Q: What does hybrid DFT (HSE06) give for NbSiC2 (space group #26)?
A: The density of states within about 0.4 eV of the Fermi level is 0.293 states/eV per atom.

Task: estimate the TM result for TiW (space group Pm-3m).
Answer: density of states within about 0.4 eV of the Fermi level 1.521 states/eV per atom

Task: estimate the DFT (r2SCAN) result for Ti2MoCu (space group #123).
Answer: density of states within about 0.4 eV of the Fermi level 0.936 states/eV per atom

Q: What does DFT (LDA) give for YbPd2Pt (space group #123)?
A: The density of states within about 0.4 eV of the Fermi level is 4.351 states/eV per atom.

Task: estimate the HSE06+D3(BJ) result for NbSe2 (space group R-3m).
Answer: density of states within about 0.4 eV of the Fermi level 0.421 states/eV per atom

Task: estimate the DFT-PBEsol result for Mg2TiVIr2Zn2 (space group #31) (2/2 superlattice).
Answer: density of states within about 0.4 eV of the Fermi level 0.609 states/eV per atom

Task: estimate the HISS result for PtPdNiGa (space group #47).
Answer: density of states within about 0.4 eV of the Fermi level 0.181 states/eV per atom, spin polarisation near the Fermi level -10.23 % and largest spin moment on one atom 0.938 μB

Task: estimate the r2SCAN-L result for Au3CuIn (space group #156).
Answer: density of states within about 0.4 eV of the Fermi level 0.341 states/eV per atom

Q: What does BEEF-vdW give for V4PdIn (space group #65)?
A: The density of states within about 0.4 eV of the Fermi level is 0.980 states/eV per atom.

Q: What does rSCAN give for hexagonal Ti3Sn?
A: The density of states within about 0.4 eV of the Fermi level is 1.119 states/eV per atom.

Q: What does WC give for NbMoRu2Co2 (space group #187) (1/1 superlattice) (remark: doubtful: the average over energy may be far from the value at the Fermi level itself, and can even change the other way)?
A: The density of states within about 0.4 eV of the Fermi level is 0.708 states/eV per atom.

Task: estimate the DFT-PBEsol result for LaCuAuGe2 (space group I-4m2).
Answer: density of states within about 0.4 eV of the Fermi level 0.266 states/eV per atom

Task: estimate the TPSS result for In2Ga2PN2Sb (space group C2) (1 + 1 superlattice).
Answer: density of states within about 0.4 eV of the Fermi level 0.151 states/eV per atom

Task: estimate the DFT-PBEsol result for hcp Pd (space group #194).
Answer: density of states within about 0.4 eV of the Fermi level 1.904 states/eV per atom

Task: estimate the DFT-PBEsol result for SrMg2SnGe (space group P4/mmm) (2 + 2 superlattice).
Answer: density of states within about 0.4 eV of the Fermi level 0.354 states/eV per atom

Task: estimate the LAK result for SrMg2InO (space group P4/mmm).
Answer: density of states within about 0.4 eV of the Fermi level 0.295 states/eV per atom